{"compound": "carbon", "space_group": "Fd-3m", "system": "interstitial aluminum atom (Al(i)), charge -1", "method": "DFT-PBEsol", "remark": "from a small supercell, whose images affect the defect strongly", "distance from Al to C (the nearest C) [Å]": 1.77, "stretching force constant between Al and C (the nearest C) [eV/Å²]": 27.1, "distance from Al to C (the 2nd nearest C) [Å]": 1.86, "stretching force constant between Al and C (the 2nd nearest C) [eV/Å²]": 14.5, "distance from Al to C (the 3rd nearest C) [Å]": 1.86, "stretching force constant between Al and C (the 3rd nearest C) [eV/Å²]": 16.2}
{"compound": "3C-SiC", "space_group": "F-43m", "system": "Al on C's site, charge +3, 2 unpaired electrons, Al relaxed off the site, like an interstitial beside a vacancy", "method": "DFT-PBEsol", "remark": "its small supercell probably lowers the symmetry; from a small supercell, whose images affect the defect strongly", "distance from Al to C (the 3 nearest C among the neighbors of Al and of its starting site) [Å]": 2.07, "stretching force constant between Al and C (the 3 nearest C among the neighbors of Al and of its starting site) [eV/Å²]": 4.7, "distance from Al to Si (the 3 nearest Si among the neighbors of Al and of its starting site) [Å]": 2.28, "stretching force constant between Al and Si (the 3 nearest Si among the neighbors of Al and of its starting site) [eV/Å²]": 10.4, "distance from Al to Si (the 4th nearest Si among the neighbors of Al and of its starting site) [Å]": 3.45, "stretching force constant between Al and Si (the 4th nearest Si among the neighbors of Al and of its starting site) [eV/Å²]": 0.2}